Simulation summary

- AlH(CH₃)₂ adsorbed on Al-terminated Al₃Ti(110) precovered with 10.0 Cl per nm², 1.4 nm² cell: RPBE//rev-vdW-DF2 (remark: the same calculation in rev-vdW-DF2 missed its lab check on clean surfaces; the surface itself rearranges; an adsorbed state may be short-lived; the layer has a lower arrangement that the search missed; may include a further rebuilding of the surface) chemisorption or physisorption energy (negative if bound) -0.43 eV
- methanol/Nb(110) adsorption system with a clean substrate surface, coverage 0.81 per nm², intact: vdW-DF2 (remark: the same calculation in r2SCAN+rVV10 missed its lab check; at best metastable, as a reacted form is lower in r2SCAN+rVV10) E_slab+ads − E_slab − E_ads,free -0.69 eV